Computed values

TiWO2(PO4)2 [P2_1] by r2SCANh => enthalpy of formation -2.57 eV per atom
LaTa3O9 [Pmma] by r2SCAN meta-GGA => self-trapping energy for holes 0.88 eV, hole polaron level above the VBM 2.06 eV